- Al₄SbSe₃ (I4/mmm): MACE-MPA-0 (machine-learned potential) (remark: without LO-TO splitting) highest zone-center phonon 248 cm-1
- Al₃Ga₅P₈ (Amm2), -3% uniaxial strain along [001]: HSE06 hybrid DFT lattice constant a 3.901 Å, lattice constant b 15.61 Å, lattice constant c 10.60 Å, density 3.485 g/cm³, mean distance to the nearest neighbour 2.357 Å, shortest distance from Ga to its first shell of neighbours 2.358 Å